hexagonal La3Pt2CuIn3 (P-62m) | SevenNet-l3i5 (machine-learned potential) | elastic stiffness constant C44: 22.22 GPa | Poisson's ratio (Voigt–Reuss–Hill average): 0.390 | isotropic aggregate VP: 3.328 km/s | vt (polycrystal): 1.416 km/s | θD^el: 164.8 K
triclinic AuCuSn3 (P-1), (100) surface plane, 7.7 Å film | PBEsol | work function: 4.16 eV
triclinic Au2GeBi2 (P-1), (010) surface plane, 6.0 Å film | SevenNet-l3i5 (machine-learned potential) | E_surf: 0.22 J m⁻²
monoclinic Ca2HfTaN4 (P2/m), neutral native N interstitial (N_i), 32-atom cell, from the pure elements | HSE06 (remark: doubtful: it includes the strain energy of another functional's geometry) | E_form: 2.70 eV
AgAl8 (I4/mmm), (001) surface, 8.0 Å film | TM (remark: doubtful: it includes the strain energy of another functional's geometry) | E_surf: 1.34 J m⁻²
Y4PtAl3 (Pmm2), neutral Y vacancy (next to 6 Al and 1 Pt), 32-atom cell | HSE06 | mean density of states in a window of roughly ±0.4 eV centred on EF: 0.609 states/eV per atom
orthorhombic YAuAgGa (Imm2) | PBEsol | incompressibility: 100 GPa
SrMg2Pt (R3m), (11-20) surface, 11.5 Å film | r2SCAN | E_surf: 0.74 J m⁻²
hexagonal Mg2Tl (P-62m) | HSEsol | mean density of states in a window of roughly ±0.2 eV centred on EF: 0.317 states/eV per atom
rhombohedral HfTeHI (R3m), neutral vacant I site (Va_I), 28-atom cell | r2SCAN+D3(BJ) (remark: doubtful: the moment doesn't fit the electron count, so bands are partly filled on this k-mesh) | total spin moment ms of the cell: 0.852 Bohr magnetons | maximum site-projected spin moment: 0.045 Bohr magnetons
hexagonal GaAl2P3 (P6_3mc), neutral vacant Ga site (Va_Ga), 36-atom cell | r2SCAN (remark: doubtful: the moment doesn't fit the electron count, so bands are partly filled on this k-mesh) | total spin moment ms of the cell: 1.971 Bohr magnetons | maximum site-projected spin moment: 0.316 Bohr magnetons
monoclinic Nb2Zr2B3 (C2/m) | optB88-vdW | computed energy band gap: 0.00 eV